Compound, Space group, Method, Computed smallest direct gap [eV], Hole effective mass (harmonic mean over directions) [mₑ], Isotropic shear modulus μ (Hill approximation) [GPa], VRH-averaged elastic modulus E [GPa], Elastic stiffness coefficient c11 [GPa], Elastic stiffness coefficient c12 [GPa]
tetragonal AuAlSnSe4, #82, HISS, 1.964, 0.346, 18.67, 47.77, 51.58, 22.34